[r²SCAN] H/Si0.5Ge0.5(100)-(2×1) at a coverage of 1 H per dimer atom, recoil ejection of SiH from the surface, kick along the outward normal to the group SiH as a whole, which has 2 Si-Ge and 1 Si-Si bonds to the surface and whose Si lies 1.50 Å below the highest atom, 1.22 nm² cell at 0 K (remark: Bader's method divides the host's own bonds unreliably): Bader charge on the kicked Si atom before the kick = 0.81 e, average net atomic charge (Bader) per Ge atom bonded to it before the recoil is applied = 0.04 e, average net atomic charge (Bader) per Si atom bonded to it before the recoil is applied = 0.11 e